We ran r²SCAN+rVV10 on monoclinic MnNb2S4 (Pc) and found that its maximum on-site magnetic moment is 4.14 μB, its net magnetization is 0.00 T and its E(lowest non-FM order) − E(FM) is -35 meV per magnetic atom.

When rhombohedral LiVMoF6 (R3) is calculated with r²SCAN+U, the maximum on-site magnetic moment is 2.28 μB, the net magnetization is 0.00 T and the E(lowest non-FM order) − E(FM) is -5 meV per magnetic atom.